crystal	theory	remark	result
Al<sub>x</sub>Ga<sub>1−x</sub>As (x = 0.5)/In<sub>0.6875</sub>Al<sub>0.0625</sub>Ga<sub>0.25</sub>As<sub>0.375</sub>P<sub>0.625</sub> interface (substrate: GaAs(001))	HSE06 with spin–orbit coupling	-	electron barrier from the first layer into the second -0.521 eV; hole barrier from the first layer into the second -0.129 eV; calculated first layer's gap 1.96 eV; calculated second layer's gap 1.31 eV
Hg<sub>x</sub>Cd<sub>1−x</sub>S (x = 0.4375)/CdS<sub>1−x</sub>Te<sub>x</sub> (x = 0.25) interface (substrate: InP(001))	HSE06 with spin–orbit coupling	-	electron barrier from the first layer into the second 0.536 eV; hole barrier from the first layer into the second -0.451 eV; calculated first layer's gap 1.27 eV; calculated second layer's gap 1.35 eV
In<sub>x</sub>Al<sub>1−x</sub>N (x = 0.125)/In<sub>0.125</sub>Al<sub>0.75</sub>Ga<sub>0.125</sub>N interface (substrate: In<sub>0.125</sub>Al<sub>0.75</sub>Ga<sub>0.125</sub>N(0001))	HSE06 with spin–orbit coupling	-	electron barrier from the first layer into the second -0.174 eV; calculated first layer's gap 4.38 eV; calculated second layer's gap 4.10 eV
Al<sub>x</sub>Ga<sub>1−x</sub>As (x = 0.4375)/MgS<sub>1−x</sub>Se<sub>x</sub> (x = 0.4375) interface (substrate: Al<sub>0.375</sub>Ga<sub>0.625</sub>As(110))	HSE06 with spin–orbit coupling	this method failed a lab check: barrier for electrons	electron barrier from the first layer into the second -0.0765 eV
GaAs/In<sub>x</sub>Al<sub>1−x</sub>As (x = 0.375) interface (substrate: GaAs(001))	HSE06 with spin–orbit coupling	-	electron barrier from the first layer into the second 0.204 eV; hole barrier from the first layer into the second 0.207 eV; calculated first layer's gap 1.30 eV; calculated second layer's gap 1.72 eV
Al<sub>x</sub>Ga<sub>1−x</sub>Sb (x = 0.8125)/Al<sub>x</sub>Ga<sub>1−x</sub>Sb (x = 0.3125) interface (substrate: Al<sub>0.3125</sub>Ga<sub>0.6875</sub>Sb(001))	HSE06 with spin–orbit coupling	-	electron barrier from the first layer into the second -0.214 eV; hole barrier from the first layer into the second -0.221 eV; calculated first layer's gap 1.40 eV; calculated second layer's gap 0.963 eV
In<sub>0.1875</sub>Al<sub>0.0625</sub>Ga<sub>0.75</sub>As/In<sub>x</sub>Ga<sub>1−x</sub>As (x = 0.375) interface (substrate: GaAs(001))	HSE06 with spin–orbit coupling	-	electron barrier from the first layer into the second -0.194 eV; hole barrier from the first layer into the second -0.105 eV; calculated first layer's gap 1.12 eV; calculated second layer's gap 0.823 eV
AlAs/In0.375Al0.625P on GaAs(001)	HSE06 with spin–orbit coupling	-	electron barrier from the first layer into the second -0.0865 eV; hole barrier from the first layer into the second 0.256 eV; calculated first layer's gap 1.97 eV; calculated second layer's gap 2.14 eV
Cd<sub>x</sub>Mg<sub>1−x</sub>Te (x = 0.8125)/MgTe interface (substrate: Cd<sub>0.8125</sub>Mg<sub>0.1875</sub>Te(001))	HSE06 with spin–orbit coupling	-	electron barrier from the first layer into the second 0.837 eV; hole barrier from the first layer into the second 0.546 eV; calculated first layer's gap 1.57 eV; calculated second layer's gap 2.95 eV
In<sub>x</sub>Ga<sub>1−x</sub>As (x = 0.5625)/In<sub>0.75</sub>Ga<sub>0.25</sub>As<sub>0.5</sub>P<sub>0.5</sub> interface (substrate: In<sub>0.625</sub>Al<sub>0.375</sub>As(001))	HSE06 with spin–orbit coupling	-	electron barrier from the first layer into the second 0.157 eV; hole barrier from the first layer into the second 0.192 eV; calculated first layer's gap 0.540 eV; calculated second layer's gap 0.889 eV
Al0.6875Ga0.3125As/In0.125Ga0.875As on GaAs(001)	HSE06 with spin–orbit coupling	-	electron barrier from the first layer into the second -0.418 eV; hole barrier from the first layer into the second -0.447 eV; calculated first layer's gap 1.95 eV; calculated second layer's gap 1.09 eV
AlN/In0.0625Al0.9375N on Al0.375Ga0.625N(0001)	HSE06 with spin–orbit coupling	-	electron barrier from the first layer into the second -0.431 eV; calculated first layer's gap 5.29 eV; calculated second layer's gap 4.89 eV